When substitutional Mo at the Al site 4.9 Å below the Al/Sc-terminated Al3Sc(111) surface is calculated with rev-vdW-DF2 (remark: this method missed its lab check on pure metals), the substitution energy (Mo taken from solid Mo, Al returned to solid Al) is 1.07 eV.
When interstitial Cl in a stack of orthorhombic Hf0.5Zr0.5O2 between TiN(111) electrodes with 5.6 more O per nm² (1.5 Å from the electrode's outer plane at interface 1, 6.3×10¹³ per cm²) is calculated with LAK (remark: one site in one model; the defect moves or rebonds away from this site; the oxide holds a little charge at the Fermi level; only its sign was checked against measurements), the shift of the electron barrier (positive if the effective work function rises) is -0.06 eV.
When an interstitial gold atom in monoclinic HfO2 in P2_1/c (charge 0, spin 1/2, about C1 symmetry, nucleus: Hf with 7 O at 2.03 to 2.29 Å, 4.39 Å from the atom with the most spin) is calculated with DD-PBE0 on HSE06 geometries (remark: this charge is never the stable one), the net spin on the atom (in its Voronoi cell) is 0.012 electrons.
We ran hybrid DFT (HSE06) on an O atom (bonded to 1 Si at 1.61 Å and 1 Hf at 2.10 Å with an angle of 128°; 4.9 Å from the defect's centre; 0.7 Å into the amorphous SiO2 from the interface) at an O vacancy (charge 0; 0.4 Å into the orthorhombic Hf0.5Zr0.5O2 from the interface) in a stack of layer of (100)-oriented o-Hf0.5Zr0.5O2 with an amorphous SiO2 underlayer (remark: one small model of the interface; the alloy is an ordered stand-in) and found that its intrinsic-atomic-orbital (IAO) charge of O (ground state) is -0.89 e.
We ran optB88-vdW//r²SCAN+rVV10 on the reaction AlMe2(OiPr) → AlMe(OiPr)* + Me* (AlMe2(OiPr) = isopropoxodimethylaluminium) at a full inhibitor layer of acetylacetone (enol) (bound by Hacac → C5H7O2* + ½ H2; 2.5 per nm²), less one molecule per cell, on bare Ru(0001) (1.57 nm² cell) (remark: not checked against measurements) and found that its transition-state energy (relative to the separated reactants) is -1.43 eV and its activation barrier (from the adsorbed state) is 0.21 eV.
We ran ωB97M-V//ωB97X-D3(BJ) on gaseous ZrCpF2⁻ (singlet, anion of: (cyclopentadienyl)difluorozirconium) and found that its electronic energy of the triplet relative to the singlet is 0.30 eV.
When an In atom (neighbours O at 2.05, 2.15, 2.17 and 2.21 Å; H at 1.81 Å; nearest metal Zn at 3.20 Å; 1.81 Å from the defect) at an O vacancy holding one H (charge +1; as H on metal; the missing O was bonded to 2 In and 1 Zn; nearest metals In at 1.9 Å, In at 2.0 Å, In at 3.2 Å, Zn at 3.4 Å and In at 3.4 Å) in InGaZnO4 (amorphous, low density, 5.53 g/cm³) is calculated with DFT (r2SCAN) (remark: such values missed their lab check, which had only other elements; a learned potential made the glass; includes a lasting rearrangement of the glass), the quadrupole coupling C_Q of ¹¹⁵In is -181 MHz and the field-gradient asymmetry η is 0.36.
When the NiPr2⁻ + ZnH fragmentation channel in DEA to gaseous ZnH(NiPr2) is calculated with r²SCAN-D4//ωB97X-D3(BJ) (remark: not checked against measurements), the thermochemical threshold energy at 0 K is 2.25 eV.
We ran r²SCAN-D4//ωB97X-D3(BJ) on gaseous Cu(NH2)2 (name: diamidocopper) (remark: not checked against measurements; the double hybrid and the other functionals disagree) and found that its vertical ionization energy is 8.05 eV, its vertical electron affinity is 0.95 eV, its adiabatic electron affinity is 1.29 eV and its anion vertical detachment energy is 2.13 eV.
We ran DD-r²SCAN on a substitutional magnesium impurity at the hafnium site in ordered Hf0.5Zr0.5O2 in Pc (net spin 0 μB at charge 0 and 1 μB at charge -1) (remark: the same atoms are lower as another defect; one charge is never the lowest (negative U); one vibration describes it poorly; the host also self-traps holes; such barriers missed their lab check, and real ones can be far lower) and found that its classical capture barrier from the configuration-coordinate curves (hole capture at charge -1) is 0.46 eV.
We ran r²SCAN+rVV10 on the reaction O-H* + CCTBA → O-Co2(CO)6(C6H10·H)* (CCTBA = dicobalt hexacarbonyl tert-butylacetylene) on amorphous SiO2 with 4.1 OH per nm² (1.45 nm² cell) (remark: one patch of a glass that a learned potential made; the reference surface relaxed to a lower form; the slab has a lower form) and found that its length of the new H-C bond in the product is 1.08 Å and its length of the new Co-O bond in the product is 2.03 Å.
We ran scalar-relativistic ωB97M-V on the carbon–tantalum neutral-atom pair in isolation (lowest electronic state found, spin-unrestricted) (remark: unlike r2SCAN's) and found that its net number of unpaired spins (1 Å apart) is 1.